DFT results

1. Ca-Cu-Ga-Sn compound Ca2Cu4GaSn3 in P-4m2, #115: r²SCAN formation enthalpy -0.3 eV atom⁻¹
2. Sc-Zn-Sn compound Sc2Zn6Sn3 in P-62m, #189: r²SCAN formation enthalpy -0.2 eV atom⁻¹